{"formula": "the reaction Si2H6* → SiH3SiH2* + H* on Si-terminated PtSi(011) (axes b < a < c) precovered with 5.1 F per nm²", "case": "1.58 nm² cell", "xc": "rev-vdW-DF2", "remark": "this method missed its lab check on clean surfaces' barriers; any barrier to entering the layer is left out", "Ea,app (from the gas-phase reactant) [eV]": -0.05}
{"formula": "wurtzite Al0.67Sc0.33N(0001) capacitor with Ru(0001) electrodes under short-circuit boundary conditions", "case": "8 cation planes thick, ordered alloy with zigzag chains of the rarer cation, hcp Ru strained to fit the film, abrupt single-domain model, with 1/3 N added for each outermost cation at its top interface, polarized away from the top interface, at the interface that the polarization points away from", "xc": "r2SCAN+rVV10", "remark": "not checked against measurements", "interfacial Al–Ru contact density (Al in the film, Ru in the electrode) [per nm²]": 9.6, "minimum Al(film)–Ru(electrode) interatomic distance d_min [Å]": 2.92, "average Al(film)–Ru(electrode) contact distance [Å]": 3.05}
{"formula": "monoclinic ZrO2(-111) hydroxylated to 4.5 bridged OH groups/nm²", "case": "Si atom (bonded to H and 3 C) of intact adsorbed SiHMe3, coverage 0.75 × 10¹⁴ cm⁻²", "xc": "r2SCAN+rVV10", "interatomic distance between bonded Si and H atoms [Å]": 1.50, "shortest Si–C bond [Å]": 1.86, "largest bond length d(Si–C) [Å]": 1.87, "z coordinate relative to the highest non-hydrogen atom of the slab without adsorbate [Å]": 1.9}
{"formula": "2H-WSe2 (P63/mmc) with Br on 6.25% of the Se sites (2.0×10²¹ cm⁻³)", "case": "bulk layered crystal, periodic array of neutral dopants, at the undoped r2SCAN+rVV10 lattice, no spin-orbit coupling", "xc": "r2SCAN on r2SCAN+rVV10 geometries", "remark": "the same calculation in HSE06 missed its lab check", "optical effective mass for the same electron doping modeled by a rigid Fermi-level shift in the undoped host [m_e]": 0.635, "rigid-band unscreened plasma energy of the pristine host at equal electron density [eV]": 2.09}
{"formula": "indium gallium oxide (amorphous, 1 In per 5 Ga)", "case": "O atom (neighbours Ga at 1.84 Å (which has 4 O), Ga at 1.84 Å (4 O), In at 2.26 Å (6 O)), undefected host, quenched structure no. 3", "xc": "r2SCAN ΔSCF", "remark": "not checked against measurements; a learned potential made the glass", "O 1s core-level shift (CLS) from the mean O binding energy in the pristine film [eV]": -0.08}
{"formula": "amorphous SiO2 with 4.1 OH per nm²", "case": "band of the C-C stretch of CH3 bonded to C (mixed with the rock of CH3 bonded to C; the higher in wavenumber of 2 such; 2 modes per cell) at the reacting site after the step O-H* + SiMe3(NEt2) → O-SiMe2(NEt2)* + CH4, 1.5 nm² cell", "xc": "GGA-PBEsol", "remark": "not checked against measurements; one small patch, and a learned potential made the glass; the product may have lower forms", "infrared intensity per cell for polarization perpendicular to the surface [km/mol]": 4.9}
{"formula": "Cd atom inserted into amorphous Si3N4", "case": "q = +1, midgap Fermi level, mean over the most stable site in each supercell", "xc": "HSE06 on r2SCAN geometries", "remark": "not checked against measurements; a learned potential made the glass; the guest binds to a flaw of the glass in some cells; charge or spin leaves the guest in some cells", "solution energy relative to a free Cd atom [eV]": 0.99}
{"formula": "aminated monoclinic HfO2(001), with 3.8 bridging NH2 and 3.8 bridging OH per nm²", "case": "surface Hf atom (bonded to 5 O and N, and to N of the adsorbate; 1.2 Å below the adsorbate-free surface's top heavy atom) beside intact adsorbed NH3, coverage 0.95 per nm²", "xc": "PBEsol ΔSCF on r2SCAN+rVV10 geometries", "remark": "its lab check passed, but had no case like this; the surface is metastable, as it has a lower form; its calibration, in a metal, may not carry over; less sure for a transition metal in a compound", "Hf 4f7/2 BE (vs. E_vac of the adsorbate-free surface, one-point calibration to experiment) [eV]": 20.24}